| compound | case | theory | Rh-H distance (bond that the reaction breaks) [Å] | Rh-H Mayer bond order (bond that the reaction breaks) | C-H distance (bond that the reaction forms) [Å] | C-H Mayer bond order (bond that the reaction forms) |
|---|---|---|---|---|---|---|
| the product complex of the gas-phase abstraction RhH(PF3)4 + CH3 → Rh(PF3)4 + CH4 | doublet | ωB97X-D3(BJ) | 3.48 | 0.00 | 1.10 | 0.98 |